| crystal | space group | case | measured | theory | remark | result |
|---|---|---|---|---|---|---|
| RuGa | Immm | - | - | r2SCAN+SOC | - | density of states within about 0.2 eV of the Fermi level 0.681 states/eV per atom; mean Fermi velocity 4.490 10⁵ m/s |
| Ir2PtAl3 | P4/mmm | - | - | r2SCAN meta-GGA | - | density of states within about 0.2 eV of the Fermi level 0.196 states/eV per atom; shear modulus (Hill average) 99.95 GPa; Young's modulus (Hill average) 262.3 GPa; elastic constant C11 418.2 GPa; elastic constant C12 115.1 GPa; elastic constant C13 193.8 GPa |
| TaMo2Ni | R-3m | - | - | vdW-DF-cx | - | density of states within about 0.2 eV of the Fermi level 0.943 states/eV per atom; mean Fermi velocity 3.922 10⁵ m/s |
| Ru$_4$NiAl$_5$ | No. 12 | -3% uniaxial strain parallel to [010] | - | r2SCAN meta-GGA | - | density of states within about 0.2 eV of the Fermi level 0.441 states/eV per atom; energy relative to the unstrained cell 11.87 meV/atom; uniaxial stress, positive in tension -9.755 GPa |
| Co$_3$Ni | No. 187 | at a pressure of 8 GPa | - | mTASK | - | density of states within about 0.2 eV of the Fermi level 0.639 states/eV per atom; mean Fermi velocity 4.427 10⁵ m/s; spin polarisation near the Fermi level -65.61 %; largest spin moment on one atom 1.880 μB |
| Zr$_2$CoN$_2$ | No. 139 | - | - | r2SCAN-L | - | density of states within about 0.2 eV of the Fermi level 0.390 states/eV per atom |
| MnCo | No. 62 | - | - | GGA-PBEsol | - | density of states within about 0.2 eV of the Fermi level 1.089 states/eV per atom; shear modulus (Hill average) 178.5 GPa; Young's modulus (Hill average) 449.4 GPa; Poisson's ratio (Hill average) 0.259; longitudinal speed of sound in a polycrystal 7.620 km/s; transverse speed of sound in a polycrystal 4.347 km/s |
| AgCuBi | No. 139 | - | - | HSEsol | - | density of states within about 0.2 eV of the Fermi level 0.364 states/eV per atom |
| MgYPd | No. 189 | - | - | DFT-LDA | - | density of states within about 0.2 eV of the Fermi level 0.794 states/eV per atom |
| Ni$_2$CoAl$_3$ | No. 156 | - | - | GGA-PBEsol | - | density of states within about 0.2 eV of the Fermi level 0.728 states/eV per atom; spin polarisation near the Fermi level -39.04 %; shear modulus (Hill average) 67.63 GPa; Young's modulus (Hill average) 175.6 GPa; elastic constant C11 227.5 GPa; elastic constant C12 114.3 GPa |
| LaRu$_2$GeSi | No. 107 | - | - | vdW-DF-cx | - | density of states within about 0.2 eV of the Fermi level 0.448 states/eV per atom |
| ZrPd$_2$PtSi$_4$ | No. 6 | - | - | r2SCAN meta-GGA | - | density of states within about 0.2 eV of the Fermi level 0.379 states/eV per atom |
| Ru5Au | P4/mmm | on the lattice of Pt5Au | - | HSE06 hybrid DFT | - | density of states within about 0.2 eV of the Fermi level 0.983 states/eV per atom; shear modulus (Hill average) 79.53 GPa; Young's modulus (Hill average) 198.4 GPa; elastic constant C11 326.2 GPa; elastic constant C12 32.42 GPa; elastic constant C13 75.76 GPa |
| Ni$_3$AgSn$_2$Sb | No. 8 | biaxial ε$_∥$ = -3%, (100) plane | - | HSE06 hybrid DFT | - | density of states within about 0.2 eV of the Fermi level 0.322 states/eV per atom; energy relative to the unstrained cell 14.42 meV/atom; mean in-plane stress, positive in tension -3.839 GPa |
| UIr$_3$B$_2$ | No. 191 | +1.5% [0001] uniaxial strain, lateral dimensions fixed | - | OFR2 | - | density of states within about 0.2 eV of the Fermi level 0.710 states/eV per atom; spin polarisation near the Fermi level 64.25 %; largest spin moment on one atom 2.012 μB |
| NbV$_5$ | No. 164 | - | - | LDA+SOC | - | density of states within about 0.2 eV of the Fermi level 1.669 states/eV per atom |
| β-Nb$_2$C | No. 162 | +2.25% [11$\bar{2}$0]/[1$\bar{1}$00] shear strain | - | r2SCAN meta-GGA | - | density of states within about 0.2 eV of the Fermi level 0.402 states/eV per atom; energy relative to the unstrained cell 2.711 meV/atom; shear stress 2.701 GPa |
| Ni$_3$C$_2$ | No. 127 | at a pressure of 6 GPa | - | r2SCAN meta-GGA | - | density of states within about 0.2 eV of the Fermi level 0.649 states/eV per atom |
| Nb$_3$Sb$_2$ | No. 166 | at a pressure of 1 GPa | - | r2SCAN meta-GGA | - | density of states within about 0.2 eV of the Fermi level 0.648 states/eV per atom |
| In$_3$B$_2$As$_2$Sb$_3$ | No. 8 | - | - | GGA-PBEsol | - | density of states within about 0.2 eV of the Fermi level 0.085 states/eV per atom |
| PdCo$_2$PtIn$_2$ | No. 156 | - | - | r2SCAN meta-GGA | doubtful: the cells may differ in a second way, such as a distortion that only some of them made, so their differences needn't come from the stated change | density of states within about 0.2 eV of the Fermi level 0.493 states/eV per atom; spin polarisation near the Fermi level -28.00 %; largest spin moment on one atom 1.874 μB |
| Ni$_3$Se | No. 63 | using the Pd$_3$Se cell parameters | - | GGA-PBEsol | - | density of states within about 0.2 eV of the Fermi level 1.751 states/eV per atom; spin polarisation near the Fermi level -10.68 %; largest spin moment on one atom 0.047 μB |
| VC | No. 187 | - | VC (Fm-3m): shear modulus = 163 GPa (polycrystal, 298 K), Young's modulus = 422 GPa | HSE06 hybrid DFT | - | density of states within about 0.2 eV of the Fermi level 0.197 states/eV per atom; spin polarisation near the Fermi level 13.67 %; shear modulus (Hill average) 181.7 GPa; Young's modulus (Hill average) 454.8 GPa; elastic constant C11 538.4 GPa; elastic constant C12 157.9 GPa |
| CoAu3 | I4/mmm | - | - | DFT-LDA | not the ground state | density of states within about 0.2 eV of the Fermi level 1.418 states/eV per atom; mean Fermi velocity 2.174 10⁵ m/s; spin polarisation near the Fermi level -78.45 %; shear modulus (Hill average) 33.02 GPa; Young's modulus (Hill average) 93.81 GPa; elastic constant C11 214.3 GPa |
| Ti$_2$Pd$_3$Au$_4$ | No. 12 | using the Hf$_2$Pd$_3$Au$_4$ cell parameters | - | r2SCAN+SOC | - | density of states within about 0.2 eV of the Fermi level 0.455 states/eV per atom |
| PtCu | C2 | -3.6% biaxial strain in the (100) plane, other dimensions held | - | r2SCAN meta-GGA | doubtful: the k-mesh, or the interpolation on it, may be too coarse | density of states within about 0.2 eV of the Fermi level 0.572 states/eV per atom |
| Rh$_3$ReAs$_4$ | No. 6 | - | - | HSE06 hybrid DFT | - | density of states within about 0.2 eV of the Fermi level 0.393 states/eV per atom |
| MgCoIrSn | No. 216 | biaxial ε$_∥$ = -3%, (110) plane | - | vdW-DF-cx | - | density of states within about 0.2 eV of the Fermi level 0.523 states/eV per atom; mean Fermi velocity 3.356 10⁵ m/s; spin polarisation near the Fermi level 14.61 %; largest spin moment on one atom 0.157 μB |
| TiAu4 | I4/m | - | - | GGA-PBEsol | doubtful: the average over energy may be far from the value at the Fermi level itself, and can even change the other way | density of states within about 0.2 eV of the Fermi level 0.685 states/eV per atom |
| La$_3$Fe$_2$Ge$_4$ | No. 12 | +2.4% [100]/[010] shear strain | - | GGA-PBEsol | - | density of states within about 0.2 eV of the Fermi level 0.857 states/eV per atom; spin polarisation near the Fermi level -12.14 %; largest spin moment on one atom 0.376 μB; energy relative to the unstrained cell 2.487 meV/atom; shear stress 1.605 GPa |
| Mn$_2$Au$_3$Al | No. 99 | - | - | DFT-LDA | - | density of states within about 0.2 eV of the Fermi level 0.717 states/eV per atom; spin polarisation near the Fermi level -53.94 %; largest spin moment on one atom 3.738 μB |
| Pt3Al | Pm-3m | -2% biaxial strain in the (111) plane | - | optB88-vdW | - | density of states within about 0.2 eV of the Fermi level 0.684 states/eV per atom; mean Fermi velocity 3.861 10⁵ m/s; energy relative to the unstrained cell 16.16 meV/atom; mean in-plane stress, positive in tension -8.979 GPa |